Task: estimate the r2SCAN+rVV10//rev-vdW-DF2 result for the reaction Al(N(CH3)2)2(acac)* → Al(N(CH3)2)(acac)* + N(CH3)2* on Al-terminated NiAl(100) (acac: acetylacetonate) (remark: the same calculation in rev-vdW-DF2 missed its lab check).
Answer: activation barrier from the adsorbed reactant 0.65 eV and energy of the transition state relative to the gas-phase reactant -3.82 eV